Task: estimate the MACE-MPA-0 (machine-learned potential) result for SnSi₂Ge₂ in Cm, no. 8.
Answer: shear modulus (Hill average) 30.08 GPa, Young's modulus (Hill average) 78.47 GPa, highest zone-centre vibration of the computed cell 315.4 cm⁻¹, energy of mixing from SnGe4 and SnSi4 in the C2/m structure 20.90 meV/atom, Poisson's ratio (Hill average) 0.304 and Vickers hardness (empirical estimate) 4.542 GPa

Task: estimate the SevenNet-0 (machine-learned potential) result for AlGa₂InO₆ in Cm, no. 8.
Answer: shear modulus (Hill average) 57.24 GPa, Young's modulus (Hill average) 151.8 GPa, highest zone-centre vibration of the computed cell 696.6 cm⁻¹, Poisson's ratio (Hill average) 0.326, longitudinal speed of sound in a polycrystal 6.367 km/s and transverse speed of sound in a polycrystal 3.237 km/s

Q: What does PBEsol+D3(BJ) give for Au₂AgNaF₈ in I422, no. 97?
A: The shear modulus (Hill average) is 17.20 GPa, the Young's modulus (Hill average) is 46.12 GPa, the highest zone-centre vibration of the computed cell is 547.7 cm⁻¹, the Poisson's ratio (Hill average) is 0.341, the longitudinal speed of sound in a polycrystal is 3.230 km/s and the transverse speed of sound in a polycrystal is 1.587 km/s.

Task: estimate the PET-MAD-S 1.6 (machine-learned potential) result for WGeSi in P4/nmm, no. 129.
Answer: shear modulus (Hill average) 151.8 GPa, Young's modulus (Hill average) 358.4 GPa, elastic constant C11 346.5 GPa, elastic constant C12 114.2 GPa, elastic constant C13 87.71 GPa and elastic constant C33 409.0 GPa